Computed values

According to r²SCAN, the Oᵢ-Oᵢ associate in diamond-cubic Ge (space group Fd3̄m, No. 227) (at the measured lattice, charge 0, Cs symmetry, atom: the other of the defect's two O, with 2 Ge as neighbours) has a Ge-O-Ge angle of 121 degrees.